Simulation summary

La2Pd3Al4Si (space group P-4m2)
functional: r2SCAN
resistivity–mean free path product along the worst axis: 45.5 ×10⁻¹⁶ Ω m²

MgInSn2 (space group P4/mmm)
functional: r2SCAN
CIE 1976 lightness: 93
redness (a*): 1
b* (CIELAB color): -1
CIELAB chroma C*: 1

CoAu<sub>2</sub>Sn<sub>6</sub> (space group P2<sub>1</sub>/c)
functional: r2SCAN
N(E<sub>F</sub>) including spin-orbit coupling: 0.48 per eV per atom

RuV4S8 (space group P63/mmc)
functional: r2SCAN
magnetization: 0.003 T
spin polarisation P(E<sub>F</sub>): 1 %